Calculated properties

* dissociative ionization of gaseous TaF<sub>5</sub>(PH<sub>3</sub>) to TaF<sub>5</sub>⁺ + PH<sub>3</sub> + 2e⁻ by electron impact: B2GP-PLYP-D3(BJ)//ωB97X-D3(BJ) (remark: not checked against measurements) thermochemical onset at 0 K 14.07 eV
* initially bare HfO<sub>2</sub>(-111) (monoclinic phase), 5.3 O/nm² exchanged, 2 Br in for every O out, 1.31 nm² surface cell: r2SCAN+rVV10 (remark: a rebuilt layer, which a real surface needn't reach; from a provisional projection) ⟨ICOHP⟩ of Br–Hf bonds, added Br bound to 2 Hf -3.13 eV, avg. Br-Hf bond order from ICOBI, added Br on 2 Hf 0.53